{"compound": "gas-phase dissociative ionization e⁻ + AsMe → As⁺ + CH3 + 2 e⁻", "method": "B2GP-PLYP-D3(BJ)//ωB97X-D3(BJ)", "remark": "not checked against measurements; an atom's spin-orbit lowering may be too small", "thermochemical threshold Eth(0 K) [eV]": 11.99}
{"compound": "amorphous InGaZnO_x (In/Ga/Zn molar ratio 4/2/3)", "system": "In atom (bonded to 5 O; 3.22 Å from the defect) at interstitial H (charge +1; as a hydroxyl; nearest metals In at 2.6 Å, In at 2.7 Å, Zn at 2.9 Å, In at 3.2 Å and In at 3.3 Å)", "method": "LAK on r2SCAN geometries", "remark": "such values missed their lab check, which had only other elements; a learned potential made the glass", "¹¹⁵In nuclear quadrupole coupling constant (C_Q) [MHz]": 273}
{"compound": "cubic AlAs", "system": "silicon at an interstitial site", "method": "r2SCAN with HSE06 band edges", "remark": "a lower state may be missing; a charge may not be stable", "zero-phonon line for hole capture in charge state +1 [eV]": 1.25, "reorganization energy for hole capture by the q = +1 defect [eV]": 0.36, "mean phonon energy Eph for capture of a hole by the +1 charge state [meV]": 29, "HR factor S, lower limit (h⁺ capture, charge state +1)": 12.4, "classical NMP hole-capture barrier (initial charge state +1) [eV]": 0.55, "photoluminescence linewidth at room temperature for recombination of a valence-band hole with the defect in charge state +1 [eV]": 0.34}
{"compound": "clean (100) surface of TiN", "system": "surface Ti atom (bonded to 5 N, and to Cl of the adsorbate; 0.1 Å above the adsorbate-free surface's top heavy atom; one of 2 alike) beside the adsorbed product of the step HfCl3* → HfCl2* + Cl* (earlier: HfCl4 dissociates at its bond to Cl), areal coverage of 0.86 per square nanometer", "method": "r2SCAN ΔSCF on r2SCAN+rVV10 geometries", "remark": "its lab check passed, but had no case like this; its calibration, in a metal, may not carry over; the product may have lower forms", "Ti 2p3/2 core-level binding energy relative to EF (calibrated against one experimental peak) [eV]": 455.31}
{"compound": "Cu substituting for one Al atom in the first atomic layer of Al-terminated γ-TiAl(110)", "system": "indices in the basis of the four-atom cell's lattice vectors", "method": "rev-vdW-DF2", "remark": "this method missed its lab check on pure metals", "Cu-for-Al substitution energy vs. solid copper and aluminum [eV]": 0.62, "energy of segregation from the corresponding site 5.5 Å deep to this site (negative if favorable) [eV]": -0.08}
{"compound": "AlN(0001) slab with its topmost Al atoms present as 75% Al–NH₂ and 25% Al–NH₃", "system": "band of the scissor of NH2 bonded to Al (the lower in wavenumber of 2 such; 6 modes per cell), A_cell = 1.0 nm²", "method": "r2SCAN+rVV10", "remark": "not checked against measurements; the slab has an unscreened polarization field", "IR band intensity per simulation cell (electric field along the surface normal) [km/mol]": 83}
{"compound": "amorphous InGaZnO_x (In/Ga/Zn molar ratio 3/1/1)", "system": "In atom (with a share of the trapped electrons; neighbours O at 2.14, 2.21 and 2.26 Å; nearest metal Ga at 3.13 Å; 1.3 Å from the defect) at an O vacancy (charge 0; the missing O was bonded to 2 In and 1 Zn; nearest metals In at 1.3 Å, In at 2.2 Å, Zn at 2.8 Å, Ga at 3.2 Å and In at 3.5 Å)", "method": "HSE06 on r2SCAN geometries", "remark": "such values missed their lab check, which had only other elements; a learned potential made the glass; includes a lasting rearrangement of the glass; the sign means little, as η is near 1", "¹¹⁵In nuclear quadrupole coupling constant (C_Q) [MHz]": -313, "ηQ": 0.87}
{"compound": "AlMe2Cl adsorbed on amorphous SiO2 with 4.1 Si-CH3 per nm²", "system": "coverage 0.69 per nm², intact", "method": "CCSD(T)-corrected RPA+rSE//r2SCAN+rVV10", "remark": "not checked against measurements; one small patch, and a learned potential made the glass; counts from the monomer, though the vapour can be largely dimers", "adsorbate binding energy Eb (more negative = stronger binding) [eV]": -0.92}
{"compound": "the reaction CH3* + O* → CH2* + OH* on Ru(10-15)", "method": "rev-vdW-DF2", "remark": "this method missed its lab check", "transition-state energy relative to the separately adsorbed reactants [eV]": 1.43}
{"compound": "F on O's site in amorphous In-Ga-Zn oxide (In:Ga:Zn = 2:1:3)", "system": "at an O site originally bonded to In at 2.05 Å, Zn at 2.16 Å, In at 2.28 Å, In at 2.29 Å, Fermi level at the conduction band minimum, against ½F2 and ½O2", "method": "HISS", "remark": "a learned potential made the glass; not checked against measurements; one site in one model", "energy required to form the defect in charge state +1 [eV]": -1.12}
{"compound": "Cl loss from CoFCl⁺ to give CoF⁺ in the gas phase", "method": "ωB97M-V//ωB97X-D3(BJ)", "remark": "not checked against measurements", "E_diss at 0 K [eV]": 2.07}
{"compound": "gas-phase reaction Ag(hfac)(CO) → Ag(hfac) + CO", "system": "hfac: hexafluoroacetylacetonato", "method": "a collision-limit estimate on ωB97M(2)//PBE0-D3(BJ)", "remark": "not checked against measurements", "log₁₀ of the upper-bound high-pressure-limit rate coefficient in s⁻¹ at 200 °C": 6.7, "log₁₀ of the upper-bound high-pressure-limit rate coefficient in s⁻¹ at 300 °C": 8.5, "log₁₀ of the upper-bound high-pressure-limit rate coefficient in s⁻¹ at 400 °C": 9.9}
{"compound": "aminated monoclinic HfO2(001), with 3.8 bridging NH2 and 3.8 bridging OH per nm²", "system": "recoil ejection of NH2 from the surface, whole NH₂ group kicked along the outward surface normal, 2 N–Hf bonds to the surface, group's N atom 0.82 Å below the topmost atom, 1.06 nm² cell, 0 K", "method": "PBEsol on r2SCAN geometries", "remark": "not checked against measurements", "rigid separation energy of neutral NH₂ from the surface (no atoms relaxed) [eV]": 5.32}
{"compound": "regular Si-O bond near the interface of HfO2/SiO2 on Si0.75Ge0.25(001) strained to Si", "system": "0.5 Å into the amorphous SiO2 from interface 1, the upper (001) face of Si0.75Ge0.25 against SiO2, total charge 0, reaction: Si-O + H2 → Si-H + H-O", "method": "HISS + transition-state theory with a kT/h prefactor", "remark": "one path at one site in one model; may include a change elsewhere in the stack; not checked against measurements", "zero-point-corrected log10 of the reverse reaction rate in s⁻¹ at 125 °C": -0.7, "zero-point-corrected log10 of the reverse reaction rate in s⁻¹ at 400 °C": 5.1}
{"compound": "gas-phase dissociative electron attachment e⁻ + MoO2Cl(OEt) → MoOCl(OEt)⁻ + O", "method": "CCSD(T)//ωB97X-D3(BJ)", "remark": "not checked against measurements; some of this molecule's thresholds have a large triples correction", "thermochemical threshold Eth(0 K) [eV]": 4.86}
{"compound": "free-standing (0001) film of 5 cation layers cut from layered hexagonal (P63/mmc) GaN", "system": "3.3 x 3.3 x 4.7 Å reference cell for hkl, uncovered surfaces", "method": "one-shot HSE06 on r2SCAN+rVV10 orbitals and geometries", "remark": "not checked against measurements; the k-mesh can miss a band edge", "electron affinity from the bulk CBM, averaged over both surfaces [eV]": 2.83}
{"compound": "the second transition state in the aqueous cleavage of the Si-N bond of SiH(OH)2-NHSiH3 (a cluster model of silicon nitride) by F⁻", "system": "3 further explicit waters, etchant at 1 mol/L, associative path; at this point: H transfer", "method": "B3LYP-D4/C-PCM", "length of the Si–N bond to the leaving group [Å]": 1.941, "abs(ν_imag) [cm^-1]": 1057}
{"compound": "gaseous SnH3(vinyl)", "system": "name: trihydrido(vinyl)tin", "method": "B2GP-PLYP-D3(BJ)//ωB97X-D3(BJ)", "remark": "not checked against measurements; the ion is at best metastable", "AEA [eV]": -0.55, "anion VDE [eV]": 0.82}
{"compound": "gas-phase reaction SiH2(OMe2) → SiH2 + Me2O", "method": "PBE0-D3(BJ)", "reactant Si-O distance to the leaving group [Å]": 1.991, "overall Wiberg-Mayer bond order between the leaving ligand and the rest of the complex": 0.43, "k_rel (relaxed force constant) of the bond undergoing dissociation [N/m]": 91, "Bader fragment charge of the leaving ligand before dissociation [e]": -0.01, "vertical bond dissociation energy, electronic energy only [kJ mol⁻¹]": 104}
{"compound": "InGaZnO₄ in the amorphous state", "system": "O atom (bonded to 2 In and 1 Ga; 2.62 Å from the defect) at interstitial H (charge -1; as H on metal; nearest metals In at 1.8 Å, Zn at 2.0 Å, In at 2.2 Å, In at 2.7 Å and Zn at 2.8 Å)", "method": "LAK on r2SCAN geometries", "remark": "such values missed their lab check; a learned potential made the glass; usually not the lowest form at this charge", "¹⁷O C_Q [MHz]": 5.14}
{"compound": "CH(ads) on (Al,Sc)-terminated Al₃Sc(111) with preadsorbed Al (13.8 nm⁻²)", "system": "lateral cell area: 1.16 nm²", "method": "RPBE//rev-vdW-DF2", "remark": "the same calculation in rev-vdW-DF2 missed its lab check on clean surfaces", "formation energy referenced to gas-phase CH₄ and H₂ [eV]": 1.16, "weakening of adsorption relative to the clean surface (positive if weaker) [eV]": -0.58}
{"compound": "monolayer NbOBr₂ (NbOI₂ type)", "system": "at -2% strain along the halogen-bridged axis with the other axis held, relaxed from a polar start", "method": "LDA", "remark": "not checked against measurements; it has no polar well", "computed bandgap [eV]": 0.68}
{"compound": "gaseous Hf(MeCp)2Me", "system": "name: methylbis(methylcyclopentadienyl)hafnium", "method": "binary-encounter-Bethe (BEB) theory on Hartree-Fock orbitals with an ωB97M-V threshold", "remark": "not checked against measurements; Hartree-Fock's electronic state may differ from DFT's", "total electron-impact ionization cross section at 8 eV [Å²]": 0.783, "total electron-impact ionization cross section at 10 eV [Å²]": 2.04, "total electron-impact ionization cross section at 12 eV [Å²]": 4.16, "total electron-impact ionization cross section at 15 eV [Å²]": 7.44, "total electron-impact ionization cross section at 20 eV [Å²]": 14.6, "total electron-impact ionization cross section at 30 eV [Å²]": 25.1}
{"compound": "diamond cubic Si", "space_group": "#227", "system": "copper at an interstitial site", "method": "DD-RSH-CAM", "remark": "a lower state may be missing; this method missed its lab check", "highest thermodynamically stable charge state [e]": 1, "lowest thermodynamically stable charge state [e]": 0.00}